WC gives CsPbBr2Cl in P4/mmm (remark: doubtful: it includes the strain energy of another functional's geometry) an excess enthalpy over a mechanical mixture of Pm-3m CsPbBr₃ and Pm-3m CsPbCl₃ of 1.169 meV atom⁻¹.

r2SCAN meta-GGA gives Cs2Pb2Br5Cl in I4/mmm (remark: doubtful: the cell and its end members may not have kept one structure) an excess enthalpy over a mechanical mixture of Pm-3m CsPbBr₃ and Pm-3m CsPbCl₃ of 1.327 meV atom⁻¹.